compound	space group	system	theory	remark	result
silicon dangling bond with one oxygen and two silicon neighbors close to the interface of a HfO2/SiO2 bilayer on Si(001) (model 2)	-	0.5 Å into the Si from interface 4, the lower (001) face of Si against SiO2, total charge 0, reaction: Si• + H2 → Si-H + H	HSE06	one path at one site in one model; the released atom ends up bonded, not free; this method missed its lab check	initial-state energy on the reaction path, measured from the bare neutral dangling bond and isolated H2 0.01 eV; energy of the transition state with respect to the neutral dangling bond plus free H2 0.95 eV; final-state energy relative to the isolated neutral dangling bond and gas-phase H2 -0.24 eV; ΔE(∞), reactants and products each at infinite separation 0.89 eV
the gas-phase ion-pair formation e⁻ + BiPh → Bi⁺ + Ph⁻ + e⁻	-	-	r2SCAN-D4//ωB97X-D3(BJ)	not checked against measurements; an atom's spin-orbit lowering may be too small	thermochemical threshold Eth(0 K) 8.76 eV
iridium	Fm-3m, #225	unsupported 1.16-nm-thick nanosheet with (100) faces, made, thickness: 6 atomic layers, top-side adsorbate: ordered Cl at 6.7 atoms/nm², temperature: 300 K, transport direction: [001]	r2SCAN	not checked against measurements	conductance per unit width in the ballistic limit (Fermi energy shifted by -0.2 eV) 21.5 G₀/nm; conductance per unit width in the ballistic limit (Fermi energy shifted by -0.1 eV) 19.9 G₀/nm; conductance per unit width in the ballistic limit (Fermi energy shifted by +0.1 eV) 19.1 G₀/nm; conductance per unit width in the ballistic limit (Fermi energy shifted by +0.2 eV) 18.5 G₀/nm
InGaZnO4	P2/m	N on O's site next to interstitial H, Ga and Zn ordered in rows, charge 0, Cs symmetry, local vibrational mode: the 3rd highest of 3, a bend or wag of H across its bond to N	r2SCAN	-	ν_harm 931 cm^-1; harmonic LVM frequency (defect nitrogen as ¹⁵N instead of ¹⁴N) 931 cm^-1